First-principles data

At the r2SCAN level, tetragonal TiGeO$_4$ (space group P$\bar{4}$2$_1$m) shows a crystal density of 5.17 g/cm^3, a signed distance to the hull of all other phases (positive above) of 49 meV atom⁻¹ and an E$_{coh}$ of 5.84 eV/atom. At the r2SCAN level, tetragonal AuRh$_2$Hf (space group P4/mmm) shows a crystal density of 15.33 g/cm^3, a signed distance to the hull of all other phases (positive above) of -26 meV atom⁻¹, an E$_{coh}$ of 5.93 eV/atom and a Fermi-level density of states of 0.67 per eV per atom. According to r2SCAN, orthorhombic W$_2$BaO$_6$ (space group Cmcm) has a crystal density of 7.89 g/cm^3, a signed distance to the hull of all other phases (positive above) of 42 meV atom⁻¹, an E$_{coh}$ of 6.47 eV/atom and a Fermi-level density of states of 0.28 per eV per atom. At the r2SCAN level, tetragonal InCd$_2$CuS$_4$ (space group I$\bar{4}$) shows a crystal density of 4.75 g/cm^3, a signed distance to the hull of all other phases (positive above) of 6 meV atom⁻¹ and an E$_{coh}$ of 3.25 eV/atom. According to r2SCAN, TaRh31 (space group Pm-3m) has a crystal density of 12.65 g/cm^3, a signed distance to the hull of all other phases (positive above) of 16 meV atom⁻¹, an E$_{coh}$ of 5.56 eV/atom and a Fermi-level density of states of 1.23 per eV per atom. According to r2SCAN+rVV10, monoclinic GaCu$_2$Te$_3$ (space group Cc) has a crystal density of 6.15 g/cm^3, a signed distance to the hull of all other phases (positive above) of -5 meV atom⁻¹, an E$_{coh}$ of 3.36 eV/atom and a Fermi-level density of states of 0.40 per eV per atom. According to HSE06, triclinic Ca$_{16}$N$_8$TeF$_7$ (space group P$\bar{1}$) has a crystal density of 3.09 g/cm^3 and a signed distance to the hull of all other phases (positive above) of 101 meV atom⁻¹. At the HSEsol level, monoclinic HfIn$_8$Sc$_7$Se$_{16}$ (space group C2/m) shows a crystal density of 5.60 g/cm^3 and a signed distance to the hull of all other phases (positive above) of 67 meV atom⁻¹.